Simulation summary

Compound; Symmetry; System; Method; Remark; Result
C15 SrPd₂; -; -; r²SCAN; -; ΔHf -0.66 eV atom⁻¹
Ba₃Fe₁₀SnO₂₀; C2/m, No. 12; -; HSE; -; theoretical minimum direct energy gap 3.80 eV
ThCu2Al5; Immm; -; r²SCAN; -; cell volume per atom 17.1 Å³ per atom
Ti₅Te₄; I4/m, No. 87; -; r²SCAN; -; net magnetic moment μ 0.00 Bohr magnetons per atom
Li3Ni4SbO8; C2/m; (22-1) surface; r2SCAN+U; may be polar; γ_surf 1.67 J/m²
MgPt₂Ga₂; Pmmn, No. 59; (102) facet; r²SCAN; -; vacuum work function 4.16 eV
Cd₄BeTe₅; R3m, No. 160; -; G0W0 with spin-orbit coupling; -; theoretical energy band gap 1.68 eV
rocksalt magnesium sulphide; Fm3̄m, No. 225; (100) facet; band alignment in G0W0 (on r2SCAN's bands); -; "G0W0 ionization potential 6.80 eV; electron affinity χ of the lowest-energy surface from G_0W_0 1.94 eV"